We ran WC on TiNbO4 [I-4m2] (-1.6% uniaxial strain along [110]) and found that its atomic volume is 12.2 Å³ per atom. We ran SCAN on CoZn [P-6m2] and found that its magnetization M is 0.88 μ_B/atom.